LaHfTaO6 (P-31c, #163), CB electrons by r2SCAN + spin-orbit coupling -> thermopower at room temperature for a doping level of 1e+18 cm⁻³ -736 μV K⁻¹, thermopower at room temperature for a doping level of 1e+19 cm⁻³ -538 μV K⁻¹, thermopower at room temperature for a doping level of 1e+20 cm⁻³ -342 μV K⁻¹, thermopower at room temperature for a doping level of 1e+21 cm⁻³ -160 μV K⁻¹
SrYCuTeS2 (Cmcm, #63), CB electrons by r2SCAN + spin-orbit coupling (remark: The undoped crystal's own electrons and holes change the coefficient by 10 μV/K or more up to 10¹⁸ per cm³ at 900 K, and the second set's often at heavier doping and lower temperature too. Those values hang on the gap, and on giving electrons and holes the same relaxation time. r2SCAN usually makes a gap too narrow. HSE06 gives these bands a gap of 1.42 eV) -> thermopower at room temperature for a doping level of 1e+18 cm⁻³ -487 μV K⁻¹, thermopower at room temperature for a doping level of 1e+19 cm⁻³ -291 μV K⁻¹, thermopower at room temperature for a doping level of 1e+20 cm⁻³ -115 μV K⁻¹, thermopower at room temperature for a doping level of 1e+21 cm⁻³ -26 μV K⁻¹